Calculated properties

Cs3Sc2NpTe6 in C2/m by r²SCAN+rVV10 => electrons per atom (filled shells, Cs 5p) 6.0, band centre from the valence band top (filled shells, Cs 5p) -9.35 eV, electrons per atom (filled shells, Sc 3d) 1.6, band centre from the valence band top (filled shells, Sc 3d) -2.20 eV, electrons per atom (filled shells, Np 6d) 2.0, electrons per atom (filled shells, Np 5f) 4.2
CrCmPoO6 in P-31c, No. 163 by r²SCAN => net moment 0.00 μB per formula unit
CaTlO2Cl in P21/m, No. 11 by r²SCAN shifted to the HSE06 gap => refractive index at 589 nm (along b) 1.84, refractive index at 589 nm (perpendicular to the bc plane) 1.85, refractive index at 589 nm (along c) 2.06
Ga3Au8Sr3 in C2/m, No. 12 by r²SCAN => nearest neighbours (Au–Ga) 2.55 Å, nearest neighbours (Sr–Au) 3.08 Å